We ran r2SCAN meta-GGA on BaPt2In5 (Immm) and found that its bulk modulus is 68 GPa.

When the (31-1) surface of Mo5C2 (C2/c) is calculated with r2SCAN meta-GGA, the work function is 3.71 eV.

We ran r2SCAN+rVV10 on SiAsTe3 (R-3) and found that its formation energy is -0.05 eV/atom.

When Y2CoSi2 (yttrium cobalt silicide) (C2/m) is calculated with r2SCAN meta-GGA, the elongation of the equilibrium shape is 1.26, the flatness of the equilibrium shape is 1.184, the share of the equilibrium shape on its main form of face is 27 %, the mean surface energy of the equilibrium shape is 1.32 J/m², the formation energy of a 5 nm particle is -0.561 eV per atom and the sphericity of the equilibrium shape is 0.91.